thortveitite-type Mg2As2O7, under biaxial strain of -1.5% in the (010) plane by PBEsol -> strain energy Es 2.425 meV atom⁻¹, average in-plane normal stress (+ tensile, − compressive) -2.104 GPa
FeSi-type MnSi, under biaxial strain of +0.5% in the (001) plane by PBE -> volumetric mass density 5.896 g/cm^3, avg. NN distance rNN 2.291 Å, shortest bond length from Mn to its first coordination sphere 2.291 Å, longest center-to-vertex distance in the Mn coordination polyhedron 2.789 Å, (001) out-of-plane strain -0.290 % [experiment: unstrained MnSi (cubic, P213): density 5.9 g/cm³]